zincblende SiGe (F-43m), Si monovacancy (V_Si), ordered alloy, spin-1 center in the -2 charge state, nearly C_3v symmetric / hybrid DFT (HSE06) (remark: the ground state is unsure) / total germanium spin population: 1.30 electrons / total silicon spin population: 0.70 electrons
diamond cubic Si (Fd-3m), interstitial Ge, charge +1, spin 1/2, about C3v symmetry / r2SCAN on HSE06 geometries (remark: this charge is never the stable one; probably depends on the cell's size) / total germanium spin population: 0.17 electrons / total silicon spin population: 0.83 electrons